When the reaction Si-O + HBr → Si-Br + H-O of one molecule with one Si-O bond in non-crystalline SiO2 (for one representative 1.6 Å Si–O bond, attacked Si coordinated by 4 O, leaving O by 2 Si, Si–O–Si angle 165°) is calculated with r2SCAN+rVV10 (remark: a learned potential made the glass), the ZPE(pre-reaction complex) − ZPE(free molecule) − ZPE(empty glass) is 0.04 eV.